Computed values

When one CO molecule in amorphous SiO2 structure of typical density obtained via bond-switching moves (at one cell's bottleneck, in a ring of 7 Si and 7 O atoms, centred 2.36 Å from the nearest atom of the undisturbed glass, closest contact C to O 2.57 Å, at the transition state) is calculated with r2SCAN+rVV10 (remark: the glass is a bond-switching model), the highest harmonic vibrational wavenumber of the guest in the rigid glass is 2150 cm^-1, the rigid-host harmonic frequency ω of guest mode 2 (in descending order of frequency) is 250 cm^-1, the 3rd highest harmonic vibrational wavenumber of the guest in the rigid glass is 230 cm^-1, the harmonic vibrational frequency of the guest's 4th highest mode with the glass atoms frozen is 210 cm^-1 and the harmonic vibrational frequency of the guest's 5th highest mode with the glass atoms frozen is 190 cm^-1.